zinc-blende gallium antimonide (F$\bar{4}$3m, No. 216), tantalum in an interstitial position
functional: HSE06 hybrid DFT
d$_{min}$(Ta–Ga), q = +2: 2.76 Å
d$_{min}$(Ta–Ga), q = +1: 2.61 Å
d$_{min}$(Ta–Ga), q = 0: 2.58 Å